| formula | symmetry | case | functional | electronic DOS in a window of about ±0.4 eV centered on the Fermi energy [states/eV per atom] |
|---|---|---|---|---|
| CuO2Zn | #156 | N_O center (site 3 of 6), 1 of 18 replaced | PBEsol | 0.739 |